Simulation summary

C on Se's site beside a vacancy of Se across the layer in free-standing monolayer 2H-WSe2; HSE06; lowest-energy charge state for a mid-gap Fermi level 0.00 e; upper limit of the stable charge-state range 0.00 e; most negative stable charge state -1 e
isolated potassium adatom on an unsupported 2H-MoS2 monolayer; dielectric-dependent range-separated hybrid r2SCAN; lowest-energy charge state for a mid-gap Fermi level 1 e; upper limit of the stable charge-state range 1 e; most negative stable charge state 0.00 e
free-standing InSe monolayer with Cl at the Se site; dielectric-dependent range-separated hybrid r2SCAN; lowest-energy charge state for a mid-gap Fermi level 1 e; upper limit of the stable charge-state range 1 e; most negative stable charge state -1 e
substitutional O at one Se site next to a vacant Se site in the same Se plane of freestanding single-layer 2H-MoSe2; rev-vdW-DF2; lowest-energy charge state for a mid-gap Fermi level 0.00 e
K adatom on free-standing monolayer black phosphorus; dielectric-dependent range-separated hybrid r2SCAN; lowest-energy charge state for a mid-gap Fermi level 1 e; upper limit of the stable charge-state range 1 e; most negative stable charge state -1 e
zirconium atom replacing tungsten next to a missing sulfur atom in a free-standing 2H-WS2 monolayer; r2SCAN+rVV10; lowest-energy charge state for a mid-gap Fermi level -1 e
OH on Se's site in free-standing monolayer PdSe2 (pentagonal); rev-vdW-DF2; lowest-energy charge state for a mid-gap Fermi level 0.00 e
substitutional defect H_Te in an unsupported 2H-MoTe2 sheet one monolayer thick; rev-vdW-DF2; lowest-energy charge state for a mid-gap Fermi level 0.00 e
Re atom occupying the B lattice site of a freestanding h-BN single layer; r2SCAN+rVV10; lowest-energy charge state for a mid-gap Fermi level 0.00 e
free-standing MoSi2N4 monolayer with Re at the Mo site; rev-vdW-DF2; lowest-energy charge state for a mid-gap Fermi level 1 e
substitutional Te on the S site in freestanding 1T-SnS2 monolayer; r2SCAN+rVV10 (remark: a further charge may be stable); lowest-energy charge state for a mid-gap Fermi level 0.00 e
freestanding 1T-HfS2 monolayer with one In adatom; HSE06; lowest-energy charge state for a mid-gap Fermi level 1 e; upper limit of the stable charge-state range 1 e; most negative stable charge state 0.00 e
OH_Se in free-standing monolayer 1T-SnSe2; rev-vdW-DF2; lowest-energy charge state for a mid-gap Fermi level 1 e
substitutional Se on the Hf site in freestanding 1T-HfSe2 monolayer; dielectric-dependent range-separated hybrid r2SCAN; lowest-energy charge state for a mid-gap Fermi level 0.00 e; upper limit of the stable charge-state range 0.00 e; most negative stable charge state -2 e